Crystal & Space group & Functional & B$_0$ [GPa] \\
\hline
cubic GaAgMgSc & F-43m, no. 216 & DFT-r2SCAN & 79 \\
orthorhombic ordered CoAs$_{0.5}$P$_{0.5}$ & Pmn2$_1$, no. 31 & DFT-r2SCAN & 180 \\
VWO4 & Pna21 & r2SCAN+U & 234 \\
GaNb$_2$C MAX phase & P6$_3$/mmc, no. 194 & DFT-r2SCAN & 188 \\